NaHP2O6 (R32)
functional: PBEsol
reciprocal of the direction-averaged inverse hole effective mass: 2.190 m₀

BaAlGaO3Br2 (P-62c)
functional: SevenNet-0 (machine-learned potential)
formation energy per atom: -2.12 eV/atom